DFT results

With PBE+U, we obtain for CaCdCr2O6 (Pmc21) a formation energy of -2.2 eV/atom. With DFT (LDA), we obtain for MoReS4 (C2/m) (remark: doubtful: it includes the strain energy of another functional's geometry) a formation energy of -0.9 eV/atom. With DFT-PBEsol, we obtain for a sheet of GeSb2Se2Te2 a formation energy of -0.2 eV/atom. With PET-OMat-S (machine-learned potential), we obtain for Cl7Fe2K3 (I4/mmm) a formation energy of -1.5 eV/atom. Calculations on WMoS2Se2 (P-6m2) with DFT-r2SCAN (remark: doubtful: it includes the strain energy of another functional's geometry) yield a formation energy of -0.8 eV/atom. Calculations on Al2BN4Y (P3m1) with DFT (LDA) (remark: doubtful: it includes the strain energy of another functional's geometry) yield a formation energy of -0.8 eV/atom. Calculations on Hg5S4Se (R3m) with DFT-PBE yield a formation energy of -0.3 eV/atom. With DFT (LDA), we obtain for CCu6Te (P-6m2) a formation energy of 0.8 eV/atom.